| Crystal | Space group | System | Method | Remark | Result |
|---|---|---|---|---|---|
| trigonal WSeTe | P-3m1, no. 164 | two-dimensional crystal, 2 monolayers | GLLB-SC | - | electron effective mass 0.36 m_e |
| triclinic ZrW3O8 | P1, no. 1 | - | PBEsol | - | theoretical density 10.17 g/cm^3; mean distance to the closest neighbouring atom 2.029 Å; a 4.752 Å; b-axis lattice constant 4.943 Å; c 5.525 Å; average distance between Zr and its 7 nearest neighbours 2.143 Å |
| cubic Rh2Bi | Fm-3m, no. 225 | neutral native Rh interstitial (Rh_i), 24-site supercell | r2SCAN | - | average DOS within approximately ±0.4 eV of the Fermi level 0.491 states/eV per atom |
| GeSi15 | Amm2 | neutral Si vacancy (site 7 of 8), 32-atom cell, Ge-rich | AM05 | doubtful: it includes the strain energy of another functional's geometry | formation enthalpy 3.4 eV |
| fluorite-type PtSn2 | Fm-3m | - | MACE-MPA-0 (machine-learned potential) | - | ΔHf -0.5 eV/atom |
| Ga4As2BrCl | Pm | - | PBEsol | - | theoretical density 4.178 g/cm^3; mean distance to the closest neighbouring atom 2.449 Å; a 5.910 Å; b-axis lattice constant 3.956 Å; c 9.249 Å; β (conventional cell) 90.65 degrees |
| trigonal In2Ga2SSe3 | P3m1, no. 156 | Ge substituting for Ga (Ge_Ga) (site 2 of 2), 1 out of 8 | LDA | doubtful: the moment doesn't fit the electron count, so bands are partly filled on this k-mesh | theoretical E_LUMO − E_HOMO 0.000 eV |
| Be4TeO7 | F-43m | neutral Te vacancy, 48-atom cell, from the pure elements | PBEsol | - | formation enthalpy 14.1 eV |